Relaxed structures from a DFT study of these cases:
- solid Pb(C12H28NP2Te2)2 (C12H28NP2Te2 has SMILES CC(C)P(=[Te])(N=P([Te-])(C(C)C)C(C)C)C(C)C); molecular crystal
- gaseous Pb(C12H28NP2Te2)2 (C12H28NP2Te2 has SMILES CC(C)P(=[Te])(N=P([Te-])(C(C)C)C(C)C)C(C)C)

They can include metastable forms, forms that only their symmetry keeps from distorting, and reference structures, such as a clean host or a free molecule. Many lattices were held, and may come from another functional.

The crystal (Pb(C12H28NP2Te2)2), relaxed in rev-vdW-DF2 with the lattice free:
{"group": "C2/c", "cell": {"a": 35.123, "b": 9.719, "c": 25.963, "beta": 121.71}, "sites": [["C", "8f", 0.031, 0.4751, 0.4307], ["C", "8f", 0.0355, 0.0362, 0.0992], ["C", "8f", 0.0507, 0.2038, 0.5761], ["C", "8f", 0.0525, 0.1894, 0.2564], ["C", "8f", 0.0575, 0.2635, 0.4023], ["C", "8f", 0.0705, 0.0765, 0.6163], ["C", "8f", 0.0707, 0.3792, 0.4487], ["C", "8f", 0.0872, 0.4088, 0.0869], ["C", "8f", 0.0952, 0.3511, 0.2298], ["C", "8f", 0.0986, 0.2489, 0.2769], ["C", "8f", 0.132, 0.334, 0.1135], ["C", "8f", 0.1413, 0.2487, 0.7114], ["C", "8f", 0.1633, 0.35, 0.4744], ["C", "8f", 0.1697, 0.2865, 0.7785], ["C", "8f", 0.1705, 0.423, 0.1613], ["C", "8f", 0.1706, 0.2018, 0.6869], ["C", "8f", 0.1719, 0.2504, 0.5252], ["C", "8f", 0.1904, 0.2029, 0.3064], ["C", "8f", 0.1987, 0.2194, 0.089], ["C", "8f", 0.205, 0.1003, 0.1313], ["C", "8f", 0.206, 0.3112, 0.3563], ["C", "8f", 0.2062, 0.4254, 0.4891], ["C", "8f", 0.2109, 0.1775, 0.0426], ["C", "8f", 0.2279, 0.1016, 0.3199], ["H", "8f", 0.0051, 0.4197, 0.4345], ["H", "8f", 0.008, 0.0012, 0.6043], ["H", "8f", 0.016, 0.4906, 0.8834], ["H", "8f", 0.0214, 0.0659, 0.0515], ["H", "8f", 0.0233, 0.2481, 0.5798], ["H", "8f", 0.0284, 0.2078, 0.3975], ["H", "8f", 0.0291, 0.2751, 0.2464], ["H", "8f", 0.0369, 0.1742, 0.5285], ["H", "8f", 0.0395, 0.1266, 0.2151], ["H", "8f", 0.0405, 0.4322, 0.9592], ["H", "8f", 0.0474, 0.3069, 0.3577], ["H", "8f", 0.0502, 0.1284, 0.1275], ["H", "8f", 0.0529, 0.1248, 0.2915], ["H", "8f", 0.059, 0.3429, 0.055], ["H", "8f", 0.069, 0.4281, 0.2196], ["H", "8f", 0.076, 0.2844, 0.5874], ["H", "8f", 0.0816, 0.4413, 0.123], ["H", "8f", 0.0826, 0.3345, 0.494], ["H", "8f", 0.0845, 0.1884, 0.4151], ["H", "8f", 0.0861, 0.2971, 0.1875], ["H", "8f", 0.087, 0.4983, 0.5625], ["H", "8f", 0.0977, 0.034, 0.6112], ["H", "8f", 0.1116, 0.3021, 0.3207], ["H", "8f", 0.1212, 0.3393, 0.6857], ["H", "8f", 0.1265, 0.408, 0.2455], ["H", "8f", 0.1306, 0.235, 0.1336], ["H", "8f", 0.1423, 0.1885, 0.5143], ["H", "8f", 0.1491, 0.3186, 0.7969], ["H", "8f", 0.1502, 0.2911, 0.4318], ["H", "8f", 0.1521, 0.1977, 0.6371], ["H", "8f", 0.1632, 0.4561, 0.1958], ["H", "8f", 0.1742, 0.4839, 0.6401], ["H", "8f", 0.1793, 0.2534, 0.2625], ["H", "8f", 0.1805, 0.3903, 0.3461], ["H", "8f", 0.1816, 0.0158, 0.1056], ["H", "8f", 0.1833, 0.3068, 0.5678], ["H", "8f", 0.1848, 0.0991, 0.7044], ["H", "8f", 0.1904, 0.1989, 0.8059], ["H", "8f", 0.1919, 0.0852, 0.0175], ["H", "8f", 0.1923, 0.3722, 0.7844], ["H", "8f", 0.1985, 0.1778, 0.5329], ["H", "8f", 0.1987, 0.2742, 0.7022], ["H", "8f", 0.1994, 0.1309, 0.1678], ["H", "8f", 0.2004, 0.4963, 0.4526], ["H", "8f", 0.2029, 0.3686, 0.1848], ["H", "8f", 0.2038, 0.26, 0.0096], ["H", "8f", 0.215, 0.2621, 0.3995], ["H", "8f", 0.2172, 0.0263, 0.2831], ["H", "8f", 0.2197, 0.4853, 0.5312], ["H", "8f", 0.22, 0.3077, 0.1155], ["H", "8f", 0.2319, 0.3504, 0.4958], ["H", "8f", 0.2361, 0.3635, 0.3629], ["H", "8f", 0.2389, 0.0451, 0.3623], ["H", "8f", 0.2393, 0.06, 0.1527], ["H", "8f", 0.2431, 0.3415, 0.6747], ["H", "8f", 0.247, 0.1532, 0.0659], ["N", "8f", 0.1235, 0.0249, 0.2311], ["N", "8f", 0.141, 0.4325, 0.0204], ["P", "8f", 0.0992, 0.1157, 0.6979], ["P", "8f", 0.1198, 0.4772, 0.4601], ["P", "8f", 0.1395, 0.1112, 0.2919], ["P", "8f", 0.1414, 0.2906, 0.0513], ["Pb", "8f", 0.067, 0.1294, 0.855], ["Te", "8f", 0.0456, 0.2308, 0.7182], ["Te", "8f", 0.0874, 0.1106, 0.9906], ["Te", "8f", 0.0974, 0.4185, 0.8601], ["Te", "8f", 0.1598, 0.0064, 0.8867]]}

A free molecule (24 C, 56 H, 2 N, 4 P, 1 Pb and 4 Te atoms), relaxed in rev-vdW-DF2:
91
pbc="F F F"
H -4.07 5.144 -3.519
H -2.362 4.661 -3.419
H -3.334 4.802 -1.933
H -5.323 3.141 -1.539
H -5.932 3.499 -3.179
H -5.587 1.815 -2.704
H -0.016 2.321 -4.937
H -1.648 3.024 -4.944
H -1.441 1.255 -4.928
H 1.038 1.452 -2.871
H -0.198 0.168 -2.81
H 0.093 1.192 -1.385
H -3.123 -4.252 -4.349
H -4.286 -3.857 -3.064
H -2.561 -4.061 -2.671
H -1.541 -2.554 -5.269
H -0.819 -2.336 -3.652
H -1.427 -0.924 -4.557
H -6.248 -0.923 0.022
H -5.226 0.408 -0.585
H -4.522 -0.845 0.461
H -6.977 -1.5 -2.264
H -5.939 -0.317 -3.098
H -5.837 -2.046 -3.514
H 3.485 -3.701 -0.921
H 2.057 -3.918 0.123
H 3.687 -4.282 0.748
H 2.968 -1.273 -1.419
H 2.557 -0.145 -0.097
H 1.444 -1.468 -0.515
H 5.704 -3.512 3.78
H 5.456 -1.819 3.284
H 5.432 -3.125 2.068
H 3.854 -3.507 5.448
H 2.227 -2.912 5.018
H 3.596 -1.77 5.128
H 0.818 0.673 6.217
H 1.022 -0.451 4.844
H 0.034 1.019 4.654
H 1.753 3.025 6.085
H 1.181 3.337 4.427
H 2.915 3.489 4.821
H 5.295 2.63 0.822
H 3.639 2.159 0.353
H 4.792 0.922 0.925
H 5.488 0.885 3.445
H 4.913 2.181 4.527
H 6.034 2.564 3.202
H -3.778 2.714 -4.169
H -0.731 3.201 -2.631
H -3.758 -1.796 -4.404
H -4.866 -2.575 -1.279
H 4.295 -1.843 0.604
H 3.31 -4.031 3.055
H 3.061 1.014 5.218
H 3.643 3.223 2.621
Te -2.622 2.483 0.091
N -3.163 0.39 -2.736
N 3.086 -0.396 2.755
Te -1.561 -1.955 -0.52
Te 0.318 -2.601 2.503
Te 0.673 1.946 1.51
Pb -1.565 -0.049 1.803
C -3.36 4.49 -2.989
C -5.249 2.856 -2.601
C -1.037 2.204 -4.54
C 0.039 1.192 -2.483
C -3.264 -3.67 -3.423
C -1.613 -1.983 -4.33
C -5.244 -0.667 -0.351
C -5.971 -1.337 -2.684
C 3.11 -3.596 0.11
C 2.507 -1.196 -0.419
C 5.142 -2.857 3.094
C 3.302 -2.787 4.823
C 0.944 0.61 5.124
C 2.004 2.904 5.018
C 4.454 1.961 1.064
C 5.172 1.939 3.486
C -3.818 3.034 -3.111
C -0.991 2.195 -3.007
C -2.995 -2.189 -3.705
C -4.918 -1.514 -1.583
C 3.228 -2.135 0.55
C 3.638 -3.018 3.347
C 2.172 1.417 4.697
C 4.012 2.188 2.513
P -2.664 1.845 -2.279
P -3.212 -1.123 -2.203
P 2.647 -1.861 2.289
P 2.56 1.106 2.91

A free molecule (24 C, 56 H, 2 N, 4 P, 1 Pb and 4 Te atoms), relaxed in rev-vdW-DF2:
91
pbc="F F F"
H 0.272 0.564 -5.742
H -1.455 0.225 -6.004
H -0.519 -0.76 -4.847
H 0.448 0.354 -2.703
H 1.084 1.73 -3.645
H -0.03 2.012 -2.278
H -4.711 2.005 -6.069
H -2.949 2.184 -5.921
H -4.026 2.928 -4.708
H -6.009 0.446 -4.62
H -5.488 1.379 -3.19
H -5.236 -0.39 -3.244
H -5.729 3.008 1.705
H -4.634 4.281 1.119
H -3.982 2.899 2.04
H -5.883 0.758 0.526
H -4.204 0.517 1.065
H -4.627 0.284 -0.652
H -1.171 5.833 -1.713
H -1.325 4.336 -2.67
H -0.466 4.311 -1.105
H -3.637 6.165 -1.824
H -3.919 4.643 -2.706
H -4.781 4.968 -1.179
H 4.789 0.897 -1.158
H 3.453 -0.131 -1.732
H 5.037 -0.855 -1.339
H 3.486 1.857 0.778
H 2.539 0.79 1.852
H 2.059 0.988 0.152
H 6.182 -3.859 0.351
H 5.466 -3.124 1.808
H 6.02 -2.092 0.463
H 4.208 -5.344 -0.062
H 2.552 -4.679 -0.105
H 3.452 -4.738 1.436
H 0.053 -5.214 3.039
H 0.739 -4.055 1.868
H -0.628 -3.572 2.909
H 0.244 -4.765 5.535
H -0.229 -3.05 5.417
H 1.327 -3.502 6.162
H 4.344 0.117 5.521
H 2.965 0.614 4.502
H 4.35 -0.248 3.775
H 4.706 -2.781 4.306
H 3.66 -3.574 5.514
H 4.78 -2.29 6.017
H -1.189 2.238 -4.516
H -3.62 -0.106 -5.138
H -5.236 2.752 -0.781
H -2.61 4.831 0.087
H 4.705 -0.291 1.09
H 4.198 -3.018 -1.009
H 2.177 -4.307 3.94
H 2.389 -1.426 5.839
Te -2.392 -1.454 -2.301
N -2.931 2.044 -2.267
N 2.874 -2.128 2.281
Te -1.137 1.876 0.816
Te 0.993 -1.959 -0.781
Te 0.089 -0.374 3.563
Pb -1.406 -1.119 0.813
C -0.661 0.259 -5.242
C 0.195 1.341 -3.121
C -3.878 2.045 -5.349
C -5.23 0.531 -3.846
C -4.727 3.198 1.286
C -4.828 0.897 0.24
C -1.32 4.744 -1.647
C -3.822 5.085 -1.703
C 4.308 -0.088 -1.038
C 2.926 0.909 0.828
C 5.531 -3.045 0.712
C 3.546 -4.567 0.352
C 0.308 -4.154 2.876
C 0.623 -3.746 5.353
C 3.71 -0.177 4.67
C 4.102 -2.614 5.211
C -0.973 1.233 -4.104
C -3.868 0.764 -4.505
C -4.548 2.382 0.003
C -2.649 4.446 -0.947
C 3.834 -0.25 0.409
C 4.139 -3.181 0.083
C 1.267 -3.677 3.967
C 3.049 -1.528 4.959
P -2.54 0.811 -3.21
P -2.884 2.615 -0.781
P 2.987 -1.872 0.71
P 1.924 -1.992 3.559
